Within r²SCAN, orthorhombic InGa₄PAs₄ in No. 44 is found to have an electron effective mass of 0.05 electron masses. Within r²SCAN, tetragonal Al₂S₂Se in No. 109 is found to have an electron effective mass of 0.40 electron masses. tetragonal LiFeCl₄ in No. 82 was studied in r²SCAN, where its electron effective mass equals 6.41 electron masses. orthorhombic Rb₂Co₂NiS₄ in No. 69 was studied in vdW-DF2 (remark: doubtful: the gap is so narrow that the bands may be inverted), where its electron effective mass equals 3.90 electron masses. rhombohedral MgZn₄S₄Te in No. 160 was studied in r2SCAN+rVV10+SOC, where its electron effective mass equals 0.18 electron masses. Within PBEsol, monoclinic CaMgNbN₃ in No. 5 is found to have an electron effective mass of 0.56 electron masses. tetragonal Ag₂CuTaTe₄ in No. 111 was studied in MS1, where its electron effective mass equals 0.93 electron masses. Within rev-vdW-DF2, Ga2SeS in Imm2 is found to have an electron effective mass of 0.15 electron masses. trigonal Al₅InAs₆ in No. 157 was studied in PBEsol (remark: doubtful), where its electron effective mass equals 0.13 electron masses. A nanosheet of orthorhombic WSSe in No. 62 (N = 3 layers) was studied in HSE06+D3(BJ) (remark: doubtful), where its electron effective mass equals 0.54 electron masses. monoclinic Ba₂Sn₃O₈ in No. 12 was studied in LDA, where its electron effective mass equals 0.36 electron masses. hexagonal InGaS₂ in No. 186 was studied in r2SCAN+D4, where its electron effective mass equals 0.20 electron masses. Within r²SCAN, tetragonal Au₈SiGeO₈ in No. 81 is found to have an electron effective mass of 0.79 electron masses. monoclinic CsTiTeSe in No. 9 was studied in r2SCAN+SOC (remark: doubtful), where its electron effective mass equals 1.90 electron masses. Within HISS, TeAsCl in P3m1 is found to have an electron effective mass of 0.21 electron masses. Within r²SCAN, cubic BaSr₃Po₄ in No. 221 is found to have an electron effective mass of 0.35 electron masses.